DFT results

formula & space group & theory & result \\
\hline
Ti₂K₂Si₂O & I4/mmm & r2SCAN & formation energy -0.88 eV/atom \\
Bi₃Zr₅ & P6₃/mcm & r2SCAN+rVV10 & calculated band gap 0.00 eV \\